Calculated properties

compound & symmetry & case & method & density of states N(E) averaged over approximately E$_{F}$ ± 0.2 eV [states/eV per atom] & spin polarisation near the Fermi level [%] & largest local spin magnetic moment μ$_{spin}$ [Bohr magnetons] \\
\hline
CsKCrF$_{6}$ & F-43m & on the lattice of CsKMoF6 & PBE & 0.847 & 100 & 2.061 \\